Computed values

| Crystal | Space group | System | Functional | Work function [eV] |
|---|---|---|---|---|
| Cu2MoBr6 | R-3, no. 148 | (0001) slab | r2SCAN+rVV10 | 6.0 |
| Ti5Si3B | P63/mcm | (11-20) surface | DFT-r2SCAN | 4.5 |
| Ba3PdCd3 | C2/m, no. 12 | (20-1) slab | DFT-r2SCAN | 2.2 |
| HfCuSi2 | P4/nmm | (111) surface | r2SCAN+rVV10 | 4.5 |
| Mn5Co6Ge | Immm, no. 71 | (011) slab | DFT-r2SCAN | 4.3 |
| CrTa11N12 | R32, no. 155 | (10-10) slab | DFT-PBEsol | 4.7 |
| Gd3SnN | Pm-3m, no. 221 | (111) slab | DFT-r2SCAN | 3.6 |
| MgPtBi | F-43m, no. 216 | (110) slab | DFT-r2SCAN | 4.3 |
| Hf3N2 | Immm | (001) surface | DFT-r2SCAN | 3.3 |
| La5Au2 | C2/c, no. 15 | (11-1) slab | DFT-r2SCAN | 2.8 |
| NiIrGe2 | P2_1/m, no. 11 | (001) slab, no spin | DFT-r2SCAN | 4.6 |
| ZrPt8 | I4/mmm, no. 139 | (301) slab | DFT-r2SCAN | 5.2 |
| Zr6NiSb2 | P-62m, no. 189 | (10-10) slab, no spin | DFT-r2SCAN | 3.9 |
| Hf3IrN | Cmcm, no. 63 | (011) slab | DFT-r2SCAN | 3.8 |
| Y2Ge | Pnma | (100) surface | DFT-r2SCAN | 3.0 |
| Sc4HfN5 | Immm, no. 71 | (105) slab | DFT (LDA) | 2.9 |